[r2SCAN with the coupling to phonons] Ho5S7 (C2/m): r2SCAN Sommerfeld coefficient = 3.90 mJ/(mol K²)